{"compound": "Ge2Si2C", "space_group": "Imm2", "system": "(100)-oriented surface, slab thickness = 5.4 Å", "method": "r2SCAN+rVV10", "remark": "doubtful: the cells may differ in a second way, such as a distortion that only some of them made, so their differences needn't come from the stated change", "N(E) within ~0.2 eV of EF [states/eV per atom]": 0.314}
{"compound": "SrVCoP2", "space_group": "I-4m2", "system": "(100) surface, 3.8 Å film", "method": "DFT-PBEsol", "N(E) within ~0.2 eV of EF [states/eV per atom]": 1.047, "spin polarization near the Fermi level [%]": -4.94, "largest local magnetic moment (spin contribution) [μ_B]": 1.229}
{"compound": "Pd4Au4Bi", "space_group": "I4/mmm", "system": "(100) surface, 8.7 Å film", "method": "DFT-HSE06", "N(E) within ~0.2 eV of EF [states/eV per atom]": 0.367}
{"compound": "Zr2Mn2CGe2", "space_group": "I4/mmm", "system": "(100)-oriented surface, slab thickness = 9.5 Å", "method": "DFT (LDA)", "N(E) within ~0.2 eV of EF [states/eV per atom]": 0.875, "spin polarization near the Fermi level [%]": -9.39, "largest local magnetic moment (spin contribution) [μ_B]": 3.536}
{"compound": "Pt2Co", "space_group": "I4/mmm", "method": "vdW-DF-cx", "N(E) within ~0.2 eV of EF [states/eV per atom]": 0.935, "average electron speed at the Fermi level [10⁵ m/s]": 4.348, "spin polarization near the Fermi level [%]": -49.68, "largest local magnetic moment (spin contribution) [μ_B]": 1.945}
{"compound": "ZrNb3CN3", "space_group": "P3m1", "method": "r2SCAN+SOC", "N(E) within ~0.2 eV of EF [states/eV per atom]": 0.414}
{"compound": "PdRh2Mg6", "space_group": "P-3m1", "system": "(0001)-oriented surface, slab thickness = 16.9 Å", "method": "r2SCAN+rVV10", "N(E) within ~0.2 eV of EF [states/eV per atom]": 0.300}
{"compound": "Sn3GaSc2", "system": "(001) thin film, thickness ≈ 8 Å, indices referred to the ordered cell, Ge substituted for the outermost Sn", "method": "MVS", "remark": "doubtful", "N(E) within ~0.2 eV of EF [states/eV per atom]": 0.891}
{"compound": "Sc3SeS2", "space_group": "Immm", "system": "(100)-oriented surface, slab thickness = 3.7 Å", "method": "HSE12s", "N(E) within ~0.2 eV of EF [states/eV per atom]": 0.464}
{"compound": "Co8Al", "space_group": "I4/mmm", "system": "(101) surface, 9.4 Å film", "method": "DFT-r2SCAN", "N(E) within ~0.2 eV of EF [states/eV per atom]": 0.699, "spin polarization near the Fermi level [%]": -61.15, "largest local magnetic moment (spin contribution) [μ_B]": 2.030}
{"compound": "Fe3Co2Ni", "space_group": "P3m1", "system": "(11-20) surface, 4.9 Å film", "method": "DFT-PBEsol", "remark": "not the ground state", "N(E) within ~0.2 eV of EF [states/eV per atom]": 1.093, "spin polarization near the Fermi level [%]": -63.60, "largest local magnetic moment (spin contribution) [μ_B]": 2.919}
{"compound": "Al2Cu3Au2", "space_group": "C2/m", "system": "(001)-oriented surface, slab thickness = 6.3 Å", "method": "DFT-HSE06", "N(E) within ~0.2 eV of EF [states/eV per atom]": 0.360}
{"compound": "TiZrGeSi3", "space_group": "C2", "system": "(100)-oriented surface, slab thickness = 4.3 Å", "method": "DFT-PBEsol", "N(E) within ~0.2 eV of EF [states/eV per atom]": 0.501}
{"compound": "CuMg4O5", "space_group": "I4/mmm", "method": "DFT-r2SCAN", "N(E) within ~0.2 eV of EF [states/eV per atom]": 0.097, "spin polarization near the Fermi level [%]": -96.17, "largest local magnetic moment (spin contribution) [μ_B]": 0.650}
{"compound": "Al3Ru6TaTi2", "space_group": "P-3m1", "system": "(10-10)-oriented surface, slab thickness = 3.7 Å", "method": "vdW-DF2", "N(E) within ~0.2 eV of EF [states/eV per atom]": 1.048}
{"compound": "YMg6Ca2", "space_group": "P6/mmm", "system": "(10-10)-oriented surface, slab thickness = 7.9 Å", "method": "DFT-HSE06", "remark": "doubtful", "N(E) within ~0.2 eV of EF [states/eV per atom]": 0.774}
{"compound": "Cu2Pd3V", "space_group": "P4/mmm", "system": "(101)-oriented surface, slab thickness = 13.2 Å", "method": "DFT-PBEsol", "N(E) within ~0.2 eV of EF [states/eV per atom]": 0.759}
{"compound": "Pt2Ca5", "space_group": "C2/c", "system": "(001)-oriented surface, slab thickness = 11.2 Å", "method": "r2SCAN+SOC", "N(E) within ~0.2 eV of EF [states/eV per atom]": 0.497}
{"compound": "Ni4Pd", "space_group": "C2/m", "method": "DFT-PBEsol", "N(E) within ~0.2 eV of EF [states/eV per atom]": 1.662, "spin polarization near the Fermi level [%]": -80.01, "largest local magnetic moment (spin contribution) [μ_B]": 0.669}
{"compound": "Zr2O", "space_group": "Pnnm", "method": "OFR2", "N(E) within ~0.2 eV of EF [states/eV per atom]": 0.450}
{"compound": "In4CuAu", "space_group": "P4/mmm", "system": "(101)-oriented surface, slab thickness = 11.1 Å", "method": "EV93", "N(E) within ~0.2 eV of EF [states/eV per atom]": 0.457}
{"compound": "AlAu2", "space_group": "Pnma", "system": "(001)-oriented surface, slab thickness = 17.7 Å", "method": "DFT-r2SCAN", "N(E) within ~0.2 eV of EF [states/eV per atom]": 0.276}
{"compound": "Al5CuNi2Ti2", "space_group": "P4/mbm", "system": "(100)-oriented surface, slab thickness = 13.0 Å", "method": "DFT-PBEsol", "N(E) within ~0.2 eV of EF [states/eV per atom]": 0.550}
{"compound": "Ti2Ru", "space_group": "Cmcm", "system": "(010) surface, 6.6 Å film", "method": "r2SCAN+D3(BJ)-ATM", "N(E) within ~0.2 eV of EF [states/eV per atom]": 1.355}
{"compound": "Cu8Ge", "space_group": "I4/mmm", "system": "(100)-oriented surface, slab thickness = 3.8 Å", "method": "DFT (LDA)", "remark": "doubtful", "N(E) within ~0.2 eV of EF [states/eV per atom]": 0.379}
{"compound": "InRh2Ba", "space_group": "R-3m", "system": "(10-10)-oriented surface, slab thickness = 6.7 Å", "method": "DFT-r2SCAN", "N(E) within ~0.2 eV of EF [states/eV per atom]": 0.777}
{"compound": "SnIn2Ag2", "space_group": "P4/mbm", "system": "(100)-oriented surface, slab thickness = 8.2 Å", "method": "DFT-r2SCAN", "remark": "doubtful", "N(E) within ~0.2 eV of EF [states/eV per atom]": 0.419}
{"compound": "SnSc3O", "space_group": "P4/mbm", "system": "(100)-oriented surface, slab thickness = 12.3 Å", "method": "optB88-vdW", "N(E) within ~0.2 eV of EF [states/eV per atom]": 1.075}
{"compound": "ZrIn2Al", "space_group": "I4/mmm", "system": "(100) surface, 10.3 Å film", "method": "HISS", "remark": "doubtful", "N(E) within ~0.2 eV of EF [states/eV per atom]": 0.439}
{"compound": "LaPtAuAl2", "system": "(100) film, about 9 Å thick (on the ordered crystal's own axes), with Cd for the outermost Al", "method": "DFT-HSE06", "N(E) within ~0.2 eV of EF [states/eV per atom]": 0.503}
{"compound": "NbTa2Ge2", "space_group": "P4/mbm", "system": "(100)-oriented surface, slab thickness = 6.8 Å", "method": "WC", "N(E) within ~0.2 eV of EF [states/eV per atom]": 0.927}
{"compound": "ZnRh4Zr2Sc", "space_group": "R-3m", "method": "BEEF-vdW", "N(E) within ~0.2 eV of EF [states/eV per atom]": 0.647}